Crystal, System, Functional, Remark, "O 1s binding energy shift without final-state effects, relative to the O average in the defect-free film [eV]", "ΔE_B(O 1s, initial state) with respect to the same site in the defect-free cell [eV]"
non-crystalline In–Ga–Zn oxide with [In]:[Ga]:[Zn] = 2:1:2, "O atom (bonded to 2 In and 2 Zn; 3.55 Å from the defect) at an O vacancy with one H 2.1 Å away (charge -1; as H on metal; the missing O was bonded to 3 In and 1 Zn; the metals nearest to the vacant site are Zn at 1.7 Å, In at 1.7 Å, In at 2.1 Å, In at 2.6 Å and Zn at 3.6 Å)", r2SCAN, "not checked against measurements; a learned potential made the glass; it may ionize in a larger cell; metals trap two of the electrons, and in HSE06 such forms are almost never as stable as charge +1; without the cell's charged background, about 0.2 eV higher per unit of positive charge; with the core hole its sign may differ", 0.11, -0.13
amorphous In-Ga oxide (In:Ga = 1:1), "O atom (neighbours Ga at 1.84 Å (which has 4 O), In at 2.11 Å (3 O), In at 2.13 Å (5 O); 1.97 Å from the defect) at an O vacancy with one H 3.4 Å away (charge -1; as H on metal; the missing O was bonded to 3 In and 1 Ga; the metals nearest to the vacant site are In at 1.5 Å, In at 2.0 Å, Ga at 2.2 Å, In at 3.3 Å and Ga at 3.6 Å)", r2SCAN, "not checked against measurements; a learned potential made the glass; metals trap two of the electrons, and in HSE06 such forms are almost never as stable as charge +1; without the cell's charged background, about 0.2 eV higher per unit of positive charge; with the core hole its sign may differ", -0.03, -0.78
amorphous In-Ga-O with In:Ga = 1:2, "O atom (bonded to 2 In and 1 Ga; 2.55 Å from the defect) at an O vacancy holding two H (charge 0; as two H on metals; the missing O was bonded to 1 In and 2 Ga; nearest metals Ga at 2.0 Å, Ga at 2.2 Å, In at 2.3 Å, Ga at 2.8 Å and Ga at 3.5 Å)", r2SCAN, not checked against measurements; a learned potential made the glass; with the core hole its sign may differ, -0.29, 0.02
non-crystalline In–Ga–Zn oxide with [In]:[Ga]:[Zn] = 2:1:3, "O atom (bonded to 1 Ga and 2 Zn; 2.77 Å from the defect) at an O vacancy holding one H (charge +1; as H on metal; the missing O was bonded to 1 Ga and 3 Zn; nearest metals Zn at 1.8 Å, Zn at 2.0 Å, Zn at 2.3 Å, Ga at 2.9 Å and Zn at 3.4 Å)", r2SCAN, "not checked against measurements; a learned potential made the glass; without the cell's charged background, about 0.2 eV higher per unit of positive charge; with the core hole its sign may differ", 0.06, 0.21
amorphous In-Ga-O with In:Ga = 2:1, "O atom (bonded to 2 In and 1 Ga; 2.54 Å from the defect) at an O vacancy holding one H (charge +1; as H on metal; the missing O was bonded to 1 In and 2 Ga; nearest metals In at 1.6 Å, Ga at 1.9 Å, Ga at 3.2 Å, In at 3.2 Å and Ga at 3.3 Å)", r2SCAN, "not checked against measurements; a learned potential made the glass; includes a lasting rearrangement of the glass; without the cell's charged background, about 0.2 eV higher per unit of positive charge; with the core hole its sign may differ", -0.34, -0.17
amorphous Ga-Zn oxide (Ga:Zn = 1:1), "O atom (bonded to 1 Ga and 2 Zn; 3.42 Å from the defect) at an O vacancy holding one H (charge +1; as H on metal; the missing O was bonded to 1 Ga and 3 Zn; nearest metals Ga at 1.9 Å, Zn at 2.1 Å, Zn at 2.7 Å, Ga at 2.8 Å and Zn at 3.1 Å)", r2SCAN, "not checked against measurements; a learned potential made the glass; without the cell's charged background, about 0.2 eV higher per unit of positive charge; with the core hole its sign may differ", -0.27, -0.06
amorphous Ga-Zn oxide (Ga:Zn = 1:2), "O atom (bonded to 1 Ga and 3 Zn; 2.46 Å from the defect) at an O vacancy (charge +2; the missing O was bonded to 1 Ga and 2 Zn; nearest metals Zn at 1.8 Å, Ga at 1.9 Å, Zn at 2.2 Å, Ga at 3.1 Å and Zn at 3.4 Å)", r2SCAN, "not checked against measurements; a learned potential made the glass; includes a lasting rearrangement of the glass; without the cell's charged background, about 0.2 eV higher per unit of positive charge; with the core hole its sign may differ", 0.32, 0.63
non-crystalline In–Ga–Zn oxide with [In]:[Ga]:[Zn] = 5:1:6, "O atom (bonded to 2 In and 2 Zn; to 1 In and 3 Zn without the defect; 2.64 Å from the defect) at an O vacancy holding two H (charge +2; as one H on metal and a hydroxyl; the missing O was bonded to 1 In and 2 Zn; nearest metals Zn at 1.9 Å, Zn at 2.0 Å, In at 2.2 Å, Zn at 2.7 Å and Zn at 3.1 Å)", r2SCAN, "not checked against measurements; a learned potential made the glass; without the cell's charged background, about 0.2 eV higher per unit of positive charge; with the core hole its sign may differ", 0.01, 0.08
amorphous Ga-Zn oxide (Ga:Zn = 1:5), "O atom (bonded to 1 Ga and 3 Zn; 2.80 Å from the defect) at an O vacancy holding two H (charge +2; as one H on metal and a hydroxyl; the missing O was bonded to 1 Ga and 3 Zn; nearest metals Ga at 1.7 Å, Zn at 2.1 Å, Zn at 2.1 Å, Zn at 2.3 Å and Zn at 3.4 Å)", r2SCAN, "not checked against measurements; a learned potential made the glass; without the cell's charged background, about 0.2 eV higher per unit of positive charge; with the core hole its sign may differ", -0.18, 0.11
non-crystalline In–Ga–Zn oxide with [In]:[Ga]:[Zn] = 1:4:1, "O atom (bonded to 3 Ga; 2.78 Å from the defect) at an O vacancy (charge +2; the missing O was bonded to 2 Ga and 1 Zn; nearest metals Ga at 2.2 Å, Zn at 2.5 Å, Ga at 2.9 Å, Ga at 3.0 Å and Ga at 3.2 Å)", r2SCAN, "not checked against measurements; a learned potential made the glass; includes a lasting rearrangement of the glass; without the cell's charged background, about 0.2 eV higher per unit of positive charge; with the core hole its sign may differ", 0.65, 0.07
amorphous In-Ga-Zn oxide (In:Ga:Zn = 3:2:1), "O atom (bonded to 2 In and 2 Ga; 3.16 Å from the defect) at an O vacancy (charge 0; the missing O was bonded to 1 In and 2 Ga; nearest metals In at 1.7 Å, Ga at 1.8 Å, Ga at 2.6 Å, Ga at 3.1 Å and In at 3.8 Å)", r2SCAN, not checked against measurements; a learned potential made the glass; with the core hole its sign may differ, -0.32, -0.17
amorphous In-Ga-O with In:Ga = 1:5, "O atom (bonded to 3 Ga; 3.19 Å from the defect) at an O vacancy (charge +2; the missing O was bonded to 3 Ga; nearest metals Ga at 1.6 Å, Ga at 2.0 Å, Ga at 2.1 Å, In at 2.9 Å and Ga at 3.6 Å)", r2SCAN, "not checked against measurements; a learned potential made the glass; without the cell's charged background, about 0.2 eV higher per unit of positive charge; with the core hole its sign may differ", 0.74, 0.12
amorphous In-Zn-O with In:Zn = 1:3, "O atom (bonded to 1 In and 3 Zn; 3.24 Å from the defect) at an O vacancy (charge 0; the missing O was bonded to 4 Zn; nearest metals Zn at 1.6 Å, Zn at 1.8 Å, Zn at 1.9 Å, Zn at 2.1 Å and Zn at 3.5 Å)", r2SCAN, not checked against measurements; a learned potential made the glass; with the core hole its sign may differ, -0.14, -0.01
amorphous Ga-Zn-O with Ga:Zn = 2:1, "O atom (bonded to 2 Ga and 1 Zn; 3.57 Å from the defect) at interstitial H (charge +1; as a hydroxyl; nearest metals Ga at 2.4 Å, Zn at 2.5 Å, Ga at 2.5 Å, Ga at 2.6 Å and Zn at 3.3 Å)", r2SCAN, "not checked against measurements; a learned potential made the glass; without the cell's charged background, about 0.2 eV higher per unit of positive charge; with the core hole its sign may differ", 0.24, 0.20
"InGaZnO4 (amorphous, low density, 4.75 g/cm³)", "O atom (bonded to 1 In and 3 Zn; 2.50 Å from the defect) at an O vacancy holding one H (charge -1; as H on metal; the missing O was bonded to 3 In; nearest metals In at 1.7 Å, In at 1.7 Å, In at 2.2 Å, Zn at 3.1 Å and Zn at 3.3 Å)", r2SCAN, "not checked against measurements; a learned potential made the glass; it may ionize in a larger cell; metals trap two of the electrons, and in HSE06 such forms are almost never as stable as charge +1; without the cell's charged background, about 0.2 eV higher per unit of positive charge; with the core hole its sign may differ", 0.08, -0.32
non-crystalline In–Ga–Zn oxide with [In]:[Ga]:[Zn] = 10:1:1, "O atom (bonded to 4 In; 3.95 Å from the defect) at interstitial H (charge -1; as H on metal; nearest metals In at 1.8 Å, Zn at 2.7 Å, In at 2.9 Å, In at 3.3 Å and Ga at 3.3 Å)", r2SCAN, "not checked against measurements; a learned potential made the glass; the structure isn't a minimum in HSE06; usually not the lowest form at this charge; without the cell's charged background, about 0.2 eV higher per unit of positive charge; with the core hole its sign may differ", -0.08, -0.04
amorphous In-Zn oxide (In:Zn = 1:5), "O atom (bonded to 1 In and 4 Zn; 3.03 Å from the defect) at an O vacancy (charge 0; the missing O was bonded to 1 In and 3 Zn; nearest metals Zn at 1.5 Å, Zn at 2.0 Å, Zn at 2.4 Å, In at 2.5 Å and Zn at 3.1 Å)", r2SCAN, not checked against measurements; a learned potential made the glass; with the core hole its sign may differ, 0.33, 0.01
amorphous In-Zn-O with In:Zn = 2:1, "O atom (bonded to 3 In; 2.93 Å from the defect) at two interstitial H from a split H2 (charge 0; as one H on metal and a hydroxyl; the metals nearest to either H are Zn at 1.6 Å, Zn at 1.7 Å, In at 2.6 Å, Zn at 2.6 Å and In at 2.6 Å)", r2SCAN, not checked against measurements; a learned potential made the glass; with the core hole its sign may differ, -0.26, 0.14
amorphous In-Zn-O with In:Zn = 1:2, "O atom (bonded to 1 In and 3 Zn; 3.12 Å from the defect) at an O vacancy holding one H (charge +1; as H on metal; the missing O was bonded to 5 Zn; nearest metals Zn at 1.9 Å, Zn at 2.0 Å, Zn at 2.1 Å, Zn at 2.4 Å and Zn at 2.5 Å)", r2SCAN, "not checked against measurements; a learned potential made the glass; without the cell's charged background, about 0.2 eV higher per unit of positive charge; with the core hole its sign may differ", 0.36, 0.07
non-crystalline In–Ga–Zn oxide with [In]:[Ga]:[Zn] = 1:1:2, "O atom (bonded to 1 In, 1 Ga and 1 Zn; 3.98 Å from the defect) at an O vacancy holding one H (charge -1; as H on metal; the missing O was bonded to 1 In, 1 Ga and 2 Zn; nearest metals In at 1.7 Å, Zn at 2.1 Å, Zn at 2.2 Å, Ga at 2.6 Å and Ga at 3.5 Å)", r2SCAN, "not checked against measurements; a learned potential made the glass; metals trap two of the electrons, and in HSE06 such forms are almost never as stable as charge +1; without the cell's charged background, about 0.2 eV higher per unit of positive charge; with the core hole its sign may differ", 0.14, 0.05
amorphous In-Ga-Zn oxide (In:Ga:Zn = 1:2:1), "O atom (bonded to 1 Ga and 3 Zn; 3.15 Å from the defect) at an O vacancy (charge +2; the missing O was bonded to 2 Ga and 1 Zn; nearest metals Ga at 1.9 Å, Zn at 2.3 Å, Ga at 2.6 Å, Zn at 3.2 Å and Zn at 3.2 Å)", r2SCAN, "not checked against measurements; a learned potential made the glass; without the cell's charged background, about 0.2 eV higher per unit of positive charge; with the core hole its sign may differ", 0.35, 0.15
non-crystalline In–Ga–Zn oxide with [In]:[Ga]:[Zn] = 4:1:1, "O atom (bonded to 2 In and 1 Ga; 2.79 Å from the defect) at an O vacancy holding one H (charge -1; as H on metal; the missing O was bonded to 1 In and 2 Ga; nearest metals Ga at 1.6 Å, In at 1.7 Å, Ga at 2.1 Å, In at 3.5 Å and In at 3.6 Å)", r2SCAN, "not checked against measurements; a learned potential made the glass; it may ionize in a larger cell; metals trap two of the electrons, and in HSE06 such forms are almost never as stable as charge +1; without the cell's charged background, about 0.2 eV higher per unit of positive charge; with the core hole its sign may differ", -0.19, 0.25
non-crystalline In–Ga–Zn oxide with [In]:[Ga]:[Zn] = 2:3:1, "O atom (bonded to 3 In and 1 Zn; 2.78 Å from the defect) at an O vacancy (charge +2; the missing O was bonded to 2 In, 1 Ga and 1 Zn; nearest metals In at 2.3 Å, In at 2.6 Å, Zn at 2.7 Å, Ga at 2.7 Å and In at 3.4 Å)", r2SCAN, "not checked against measurements; a learned potential made the glass; without the cell's charged background, about 0.2 eV higher per unit of positive charge; with the core hole its sign may differ", 0.28, 0.18
non-crystalline In–Ga–Zn oxide with [In]:[Ga]:[Zn] = 2:1:1, "O atom (of a hydroxyl; neighbours In at 2.08 Å (which has 6 O), In at 2.29 Å (6 O), In at 2.51 Å (7 O); H at 0.982 Å; 0.98 Å from the defect) at interstitial H (charge +1; as a hydroxyl; nearest metals Zn at 2.5 Å, In at 2.5 Å, Ga at 2.7 Å, In at 2.7 Å and In at 2.9 Å)", r2SCAN, "not checked against measurements; a learned potential made the glass; includes a lasting rearrangement of the glass; without the cell's charged background, about 0.2 eV higher per unit of positive charge; with the core hole its sign may differ", 0.12, 1.03